The reaction O-[C3H9Si]* + Hf(NO3)4 → O-Hf(NO3)3* + [C3H9Si]NO3 at a full inhibitor layer of (dimethylamino)trimethylsilane (bound by SiMe3(NMe2) + H* → SiC3H9* + C2H7N; 2.8 per nm²) on a-SiO$_2$ with a surface OH coverage of 4.1 per nm² (1.45 nm² slab cell, gas phase at 10 Pa) was studied in transition-state theory on r²SCAN+rVV10 (remark: not checked against measurements; one patch of a glass that a learned potential made; the slab has a lower form; with estimated vibrations), where its log10 of the site-normalized net reaction rate in s⁻¹ at 150 °C, with competing channels neglected equals -17.1, its log10 of the site-normalized net reaction rate in s⁻¹ at 250 °C, with competing channels neglected equals -14.3 and its log10 of the site-normalized net reaction rate in s⁻¹ at 350 °C, with competing channels neglected equals -12.4.
Within transition-state theory on optB88-vdW//r²SCAN+rVV10, the reaction N-H* + Ru(tmm)(CO)3 → N-Ru(CO)3(tmm·H)* (Ru(tmm)(CO)3 = tricarbonyl(trimethylenemethane)ruthenium) at a full inhibitor layer of 1,2,4-triazole (bound by triazole + NH2* → C2H2N3* + NH3; 3.4 per nm²), less one molecule per cell, on a-Si$_3$N$_4$ with an areal density of 4.3 per nm² for NH$_2$ and 4.3 per nm² for NH (1.16 nm² slab cell, gas phase at 10 Pa) (remark: not checked against measurements; its edge-sharing tetrahedra may be unusually reactive; one patch of a glass that a learned potential made; the product can fall back, so it assumes a further step that takes 1 s; the slab has a lower form; with estimated vibrations) is found to have a log10 of the site-normalized net reaction rate in s⁻¹ at 150 °C, with competing channels neglected of -15.0, a log10 of the site-normalized net reaction rate in s⁻¹ at 250 °C, with competing channels neglected of -14.7 and a log10 of the site-normalized net reaction rate in s⁻¹ at 350 °C, with competing channels neglected of -14.5.
The reaction Si(nPr)(OMe)3 → Si(nPr)(OMe)2* + OMe* (Si(nPr)(OMe)3 = trimethoxy(propyl)silane) on hydroxylated monoclinic ZrO$_2$($\bar{1}$11) facet bearing 4.5 bridging OH groups per square nanometer (1.33 nm² slab cell, gas phase at 10 Pa) was studied in transition-state theory on ωB97M-V//r²SCAN+rVV10 (remark: r2SCAN+rVV10 missed its lab check on sticking probabilities; includes a rearrangement of the surface; the product can fall back, so it assumes a further step that takes 1 s; with estimated vibrations), where its log10 of the site-normalized net reaction rate in s⁻¹ at 150 °C, with competing channels neglected equals -4.4, its log10 of the site-normalized net reaction rate in s⁻¹ at 250 °C, with competing channels neglected equals -3.6, its log10 of the site-normalized net reaction rate in s⁻¹ at 350 °C, with competing channels neglected equals -4.3 and its log10 of the site-normalized net reaction rate in s⁻¹ at 450 °C, with competing channels neglected equals -6.4.
Within transition-state theory on r²SCAN+rVV10, the reaction HfCp2Me2 → Hf(C5H5)2Me* + Me* (HfCp2Me2 = bis(cyclopentadienyl)dimethylhafnium) on amorphous WO3 with 4.1 OH per nm² (a model of tungsten's native oxide) (1.46 nm² cell, gas at 10 Pa) (remark: this method missed its lab check on sticking probabilities; one patch of a glass that a learned potential made; the product can fall back, so it assumes a further step that takes 1 s; with estimated vibrations) is found to have a log10 of the site-normalized net reaction rate in s⁻¹ at 150 °C, with competing channels neglected of 1.7, a log10 of the site-normalized net reaction rate in s⁻¹ at 250 °C, with competing channels neglected of 0.4, a log10 of the site-normalized net reaction rate in s⁻¹ at 350 °C, with competing channels neglected of -2.0 and a log10 of the site-normalized net reaction rate in s⁻¹ at 450 °C, with competing channels neglected of -3.8.